At the a learned potential, on slabs that it relaxed and DFT didn't level, CuNiF4 [Cmmm, orthorhombic] shows a mean surface energy of the equilibrium shape, from slabs that a learned potential relaxed and DFT didn't of 0.56 J/m², a share of the equilibrium shape on its main form of face, from slabs that a learned potential relaxed and DFT didn't of 50 %, a flatness of the equilibrium shape, from slabs that a learned potential relaxed and DFT didn't of 1.07, an elongation of the equilibrium shape, from slabs that a learned potential relaxed and DFT didn't of 1.11 and a sphericity of the equilibrium shape, from slabs that a learned potential relaxed and DFT didn't of 0.92. At the r2SCAN meta-GGA level, fluorite-type LuH2 [Fm-3m] (no spin) shows a formation energy of -0.76 eV per atom. In the lab, LuH2 (Fm-3m) shows a formation enthalpy of -49.5 kcal/mol (from dissociation pressures). According to r2SCAN meta-GGA, NdCu2In [Fm-3m] has a formation energy of -0.33 eV per atom. According to r2SCAN meta-GGA, SmRu2B2 [Fddd, orthorhombic] has a volume of 14.6 Å³ per atom. According to DFT (PBE), Ce3In [Pm-3m, cubic] has a largest atomic moment of 0.96 μB, a magnetisation of 0.34 T, a size of the spin polarisation at Fermi level of 44 % and a lead of parallel spins over the best other order of 19 meV per magnetic atom. According to r2SCAN hyperfine tensors in a cluster-correlation expansion, the NV⁻ center with Sn at a back site in 3C-SiC with 2.3% ¹³C and 2.1% ²⁹Si under (−0.7, −0.7, 0)% strain has a Ramsey time T2* of 0.695 µs and a Hahn-echo time T2 of 1.48 ms. According to PBEsol, Si: silicon with 1 C and 1 P added, and 3 Si removed, in charge state +1, structure 37b754 has an energy from the start of -0.43 eV. At the r2SCAN meta-GGA level, CsZr2Sn2Te2 [I4/mmm] shows a volume of 29.5 Å³ per atom. According to PET-MAD (on structures that it relaxed, not DFT), the LiThSnSb(001) surface [P4/nmm, tetragonal] has a barrier to splitting gaseous NH3 by a learned potential, which relaxed the structures of 0.23 eV and a barrier to splitting adsorbed NH3 by a learned potential, which relaxed the structures of 1.06 eV. According to r2SCAN meta-GGA, Mn3GeC [Pm-3m] has a formation energy of -0.10 eV per atom. At the r2SCAN+rVV10 level, PoOI2 [P21/m] shows a formation energy of -0.57 eV per atom. According to r2SCAN+rVV10, CsBCl4 [Pnma] has a volume of 27.8 Å³ per atom.